Calculated properties

Within DFT (r2SCAN), a carbon atom occupying an oxygen lattice site (CO) in baddeleyite-type HfO₂ (on the O site with 3 Hf neighbours at a mean 2.08 Å, net spin 1 μB at charge +5 and 0 μB at charge +4) (remark: it has rearranged away from the named sites; one charge is never the lowest (negative U); one vibration describes it poorly; the carrier changes its orbital on the way; the host also self-traps holes; from an extrapolated curve; such barriers missed their lab check, and real ones can be far lower) is found to have a classical hole capture barrier at charge +4 from the configuration coordinate diagram of 1.73 eV and a Marcus barrier height for hole trapping at the defect with charge +4 of 0.47 eV.